First-principles data

| crystal | system | theory | remark | result |
|---|---|---|---|---|
| gaseous Ti(SiCl2CH3)Cl3 | - | ωB97X-D3(BJ) | - | dipole moment μ 1.78 D |
| gaseous WH4Cl | - | ωB97X-D3(BJ) | - | dipole moment μ 0.67 D |
| gaseous MoCl5(OSiMe3) | name: pentachloro(trimethylsiloxo)molybdenum | ωB97M-V without VV10//ωB97X-D3(BJ) | - | μ 5.66 D |
| gaseous SiBr2(CH3)2 | - | ωB97X-D3(BJ) | - | dipole moment μ 2.55 D |
| gaseous Mo(HCOO)Cp2Cl | - | ωB97X-D3(BJ) | - | dipole moment μ 5.26 D |
| gaseous RhO(hfac)(CO) | hfac: hexafluoroacetylacetonate | ωB97X-D3(BJ) | - | dipole moment μ 1.78 D |
| gaseous SiH2ClSiHI2 | - | ωB97X-D3(BJ) | - | dipole moment μ 0.86 D |
| gaseous Ta(SiCl3)(CH3)3Cl | - | ωB97X-D3(BJ) | - | dipole moment μ 3.38 D |
| gaseous RuHF(CO)4 | - | ωB97X-D3(BJ) | - | dipole moment μ 3.57 D |
| gaseous SiH(N(CH3)2)2(OCHO) | - | ωB97X-D3(BJ) | - | dipole moment μ 2.36 D |
| gaseous ScEt2(NH2) | name: amidodiethylscandium | ωB97M-V without VV10//ωB97X-D3(BJ) | - | μ 1.42 D |
| gaseous Fe(C6H6)(C4H6) | name: (benzene)(butadiene)iron | ωB97M-V without VV10//ωB97X-D3(BJ) | - | μ 2.39 D |
| gaseous RhH(CH2CHCH2)(CH3)(CO)2 | - | ωB97X-D3(BJ) | a species has a lower, rearranged form | dipole moment μ 1.67 D |
| gaseous Mn(C5H5)(C3F4)(CO)2 (C3F4 has SMILES FC(F)=C=C(F)F) | from the crystal with space group P-1, 2 formula units per primitive cell | rev-vdW-DF2 | - | dipole moment μ 5.29 D; lowest harmonic frequency ω_min 17 cm^-1; average manganese–carbon bond length 2.040 Å |
| gaseous Al(C9H15O2)3 (C9H15O2 has SMILES CCCCC(C(C)=O)=C(C)[O-]) | from the crystal with space group P-1, 2 formula units per primitive cell, hypothetical packing copied from the Co analogue | rev-vdW-DF2 | - | dipole moment μ 1.80 D; average aluminum–oxygen bond length 1.888 Å |
| gaseous PtH2(CH3)Cp | - | ωB97X-D3(BJ) | - | dipole moment μ 1.70 D |
| gaseous Pt(MeCp)(CH3)2(NH2) | - | ωB97X-D3(BJ) | - | dipole moment μ 1.46 D |
| gaseous Ti(CH3CH(CH3)O)3(SiH3) | - | ωB97X-D3(BJ) | - | dipole moment μ 2.16 D |
| gaseous Zr(CH3O)4 | - | ωB97X-D3(BJ) | - | dipole moment μ 0.01 D |
| gaseous Ni(C2H5)2 | - | ωB97X-D3(BJ) | - | dipole moment μ 1.90 D |
| gaseous SiH2FN(CH3)2 | - | ωB97X-D3(BJ) | - | dipole moment μ 2.10 D |
| gaseous MnCpI | - | ωB97X-D3(BJ) | - | dipole moment μ 3.34 D |
| gaseous Li4(C4F9O)4 (C4F9O has SMILES [O-]C(C(F)(F)F)(C(F)(F)F)C(F)(F)F) | from the crystal with space group P21/c, 4 formula units per primitive cell | rev-vdW-DF2 | - | dipole moment μ 0.00 D; average lithium–fluorine bond length 2.386 Å; average lithium–oxygen bond length 1.962 Å; mean d(Li···Li), bridged 2.755 Å |
| gaseous Cu(C2H5)(acac)I | acac: acetylacetonate | ωB97X-D3(BJ) | - | dipole moment μ 4.02 D |